Within LDA, CdMnS2 (Cm) (remark: doubtful) is found to have a hole eff. mass (directional harmonic avg.) of 1.147 m_e. Within PBEsol, AlIn2Sc2N5 (#160) ((0001)-plane biaxial strain: +1.6%) is found to have a hole eff. mass (directional harmonic avg.) of 0.608 m_e, an E(ε) − E(0) of 7.786 meV per atom and an average in-plane stress (tensile positive) of 7.029 GPa. Within r2SCAN, WMoO6 (C2/m) (remark: doubtful) is found to have a hole eff. mass (directional harmonic avg.) of 1.845 m_e and an energy relative to the Cmm2 phase (form 1) of 58.42 meV per atom. ZnPbNCl (#156) ((0001)-plane biaxial strain: +1.5%) was studied in TASK, where its hole eff. mass (directional harmonic avg.) equals 1.480 m_e. Within MS2, ordered Sn0.75Si0.25C (#215) is found to have a hole eff. mass (directional harmonic avg.) of 0.502 m_e. Within r2SCAN+rVV10, TaSbO5 (#65) (remark: doubtful) is found to have a hole eff. mass (directional harmonic avg.) of 1.393 m_e. ordered Sc0.75Al0.25N (#6) was studied in r2SCAN, where its hole eff. mass (directional harmonic avg.) equals 0.423 m_e, its Voigt–Reuss–Hill shear modulus equals 71.37 GPa, its modulus of elasticity (Hill average) equals 187.6 GPa, its Poisson's ratio ν_H in the Hill approximation equals 0.314 and its longitudinal wave speed c_L in a polycrystal equals 8.557 km/s. Within PBEsol, NbTlC2 (#186) (remark: doubtful: the gap is so narrow that the bands may be inverted) is found to have a hole eff. mass (directional harmonic avg.) of 0.679 m_e. Al5InN6 (#8) (-1% [100] uniaxial strain) was studied in PBEsol+D3(BJ), where its hole eff. mass (directional harmonic avg.) equals 0.868 m_e. ZrSiC2 (P63mc) (-3% biaxial strain in the (0001) plane) was studied in optB88-vdW, where its hole eff. mass (directional harmonic avg.) equals 0.588 m_e, its E(ε) − E(0) equals 25.82 meV per atom and its average in-plane stress (tensile positive) equals -10.69 GPa. Within PBE, Zn3O2S (Imm2) (at 3 GPa) (remark: doubtful) is found to have a hole eff. mass (directional harmonic avg.) of 0.321 m_e. ordered Sc0.5In0.5N (#5) was studied in PBE, where its hole eff. mass (directional harmonic avg.) equals 0.736 m_e and its ΔE relative to the C2/m configuration equals 1.377 meV per atom. Within PBEsol, NbScO4 (#65) is found to have a hole eff. mass (directional harmonic avg.) of 2.066 m_e, a Voigt–Reuss–Hill shear modulus of 92.21 GPa and a modulus of elasticity (Hill average) of 239.6 GPa. Al5GaPSb4As (#6) ((100)-plane biaxial strain: -0.75%) was studied in PBE, where its hole eff. mass (directional harmonic avg.) equals 0.164 m_e, its E(ε) − E(0) equals 1.135 meV per atom and its average in-plane stress (tensile positive) equals -0.871 GPa. Within PBEsol, c-ZrO2 is found to have a hole eff. mass (directional harmonic avg.) of 0.709 m_e. AgSeVO5 (Pbcm) (+1.5% biaxial strain in the (100) plane) was studied in PBEsol, where its hole eff. mass (directional harmonic avg.) equals 3.906 m_e, its E(ε) − E(0) equals 2.584 meV per atom and its average in-plane stress (tensile positive) equals 2.245 GPa. Within LDA, K2SbNbO6 (#25) ((100)-plane biaxial strain: -1%) is found to have a hole eff. mass (directional harmonic avg.) of 1.181 m_e. CsLiNb2O6 (R3) was studied in PBE (remark: doubtful), where its hole eff. mass (directional harmonic avg.) equals 3.024 m_e. Within PBEsol, NbPb2ScO6 (#25) (+0.8% [010] uniaxial strain) (remark: doubtful) is found to have a hole eff. mass (directional harmonic avg.) of 0.524 m_e. NbK3O8 (#121) ((110)-plane biaxial strain: -1%) was studied in PBEsol (remark: doubtful), where its hole eff. mass (directional harmonic avg.) equals 3.464 m_e. Within PBE+D3(BJ), Li2GeO3 (#36) ((010)-plane biaxial strain: +0.5%) (remark: doubtful) is found to have a hole eff. mass (directional harmonic avg.) of 3.046 m_e. Within LAK, CsSnClI2 (Pmmm) (-1.5% uniaxial strain along [010]) is found to have a hole eff. mass (directional harmonic avg.) of 0.393 m_e. Mg7HgS6Se2 (#8) was studied in LDA, where its hole eff. mass (directional harmonic avg.) equals 0.597 m_e. LaScTe3 (P3m1) was studied in LDA+SOC, where its hole eff. mass (directional harmonic avg.) equals 0.747 m_e.